Calculated properties

formula & case & method & remark & result \\
\hline
t-phase ZrO2 (space group P42/nmc) with 6.25 cation% Y and 3.12 cation% W & unstressed, disorder represented by a single Zr29Y2WO64 quasirandom cell & GGA-PBEsol & not checked against measurements & average high-frequency dielectric constant ε∞ 5.55 \\
Si(110) slab with H atoms on the remaining surface sites & band of the umbrella of CH3 bonded to Si (one mode per cell) at the reacting site after the step SiH3CH3(g) → SiH2CH3* + H* (at two bonded surface atoms (bare Ge and bare Ge)), 1.3 nm² supercell & GGA-PBEsol & not checked against measurements; the product may have lower forms; rough, from few k-points & integrated IR absorption intensity per cell, summed over both in-plane polarisations 3.8 km/mol \\
Si40O70 model of amorphous SiOₓ with x = 1.75 & reaction Si-O + HCl → Si-Cl + H-O of one molecule with one Si-O bond, lowest among the bonds of this kind examined & PBE0-D3(BJ) on r²SCAN+rVV10 geometries & the same calculation in r2SCAN+rVV10 missed its lab check on reaction energies; the glass is a bond-switching model & overall reaction energy from the free gas molecule and guest-free glass to the product (negative if downhill) -0.33 eV \\
gaseous Fe(CO)3(PF3) & name: tricarbonyl(trifluorophosphine)iron & r²SCAN-D4//ωB97X-D3(BJ) & not checked against measurements; the double hybrid and the other functionals disagree; a ground state's spin is unsure & EA_v 1.87 eV \\